Simulation summary

Q: What does HSE06 on r2SCAN+rVV10 geometries give for an isolated slab with 2 metal-atom layers built from bulk P42/nmc HfO2 in the (001) orientation (Miller indices referred to a 3.6 × 3.6 × 5.2 Å cell, 2 H2O adsorbed per 25 Å² surface cell on each side) (remark: the same calculation in r2SCAN+rVV10 missed its lab check; it may have no barrier to the lower form; only metastable)?
A: The surface energy (mean of both faces, relative to the crystal and free H2O at 0 K) is 0.14 J/m2.

Task: estimate the r2SCAN+rVV10 result for an isolated slab with 6 metal-atom layers built from bulk P42/nmc Hf0.5Zr0.5O2 in the (001) orientation (3.6 x 3.6 x 5.2 Å reference cell for hkl, interleaved Hf and Zr planes, uncovered surfaces) (remark: not checked against measurements; it may have no barrier to the lower form; only metastable).
Answer: surface energy (mean of both faces) 1.70 J/m2, energy relative to the bulk monoclinic (P21/c) phase 548.5 meV per cation, energy above the lowest structure found for this film 34 meV per cation and magnitude of the difference between its faces' vacuum levels 0.00 eV

Q: What does PBEsol on r2SCAN+rVV10 geometries give for a theta-Al2O3 (010) slab model (space group C2/m, 10 cation layers, no substrate) (Miller indices referred to a 11.8 × 2.9 × 5.6 Å cell, 6 H2O adsorbed per 64 Å² surface cell on each side) (remark: the same calculation in r2SCAN+rVV10 missed its lab check)?
A: The surface energy (mean of both faces, relative to the crystal and free H2O at 0 K) is -0.41 J/m2 and the energy change from the bare film (per H2O taken up, negative if favorable) is -1.451 eV.

Q: What does RPBE on rescaled PBEsol geometries give for a (20-23)-oriented surface of cobalt (Co) [P6_3/mmc, #194] (non-reconstructed, misoriented from (10-11), terraces capped by a narrowly spaced plane pair, energetically preferred edge termination at the PBEsol level, its lowest-coordination site being Co with 7 nearest neighbors) (remark: not checked against measurements)?
A: The surface energy is 2.23 J/m2.
In experiments on Co (phase not stated), the mean surface energy is 2.282 J/m² (high temperature, printed temperature unit doubtful).

Q: What does LDA on r2SCAN+rVV10 geometries give for an unsupported (001) nanosheet of 6 cation layers taken from the Pbcn polymorph of TiO2 (isostructural with α-PbO2) (indexed using lattice parameters 4.5, 5.5 and 4.9 Å, 2×1 simulation cell, 2 HF per 50 Å² added to each of the two surfaces) (remark: not checked against measurements)?
A: The surface energy (mean of both faces, relative to the crystal and free HF at 0 K) is 0.11 J/m2 and the energy change from the bare film (per HF taken up, negative if favorable) is -2.075 eV.

Q: What does r2SCAN on r2SCAN+rVV10 geometries give for a free-standing (110) film of 6 cation layers cut from tetragonal (P42/nmc) ZrO2 (indexed on a 3.6 × 3.6 × 5.2 Å cell, with 2 HF taken up on each face per 26 Å² cell) (remark: not checked against measurements; it may have no barrier to the lower form; only metastable)?
A: The surface energy (mean of both faces, relative to the crystal and free HF at 0 K) is -1.08 J/m2 and the energy relative to the bulk monoclinic (P21/c) phase and free HF at 0 K is -218.0 meV per cation.

Task: estimate the r2SCAN+rVV10 result for a free-standing (10-10) film of 4 cation layers cut from hexagonal (P-3m1) La2O3 (indexed using lattice parameters 3.9, 3.9 and 6.1 Å, 2×1 simulation cell, 2 H2O per 48 Å² added to each of the two surfaces) (remark: this method missed its lab check).
Answer: surface energy (mean of both faces, relative to the crystal and free H2O at 0 K) 0.09 J/m2

Q: What does DFT (PBEsol) give for the (12 5 5) surface of W [Im-3m] (unreconstructed, vicinal to (211)) (remark: not checked against measurements)?
A: The surface energy is 3.95 J/m2.